First-principles data

Formula & Symmetry & Method & VBM offset between the two spin channels [eV] & CBM offset between the two spin channels [eV] \\
\hline
ScAlV2O6 & P1 & r2SCAN+U & 2.41 & 0.95 \\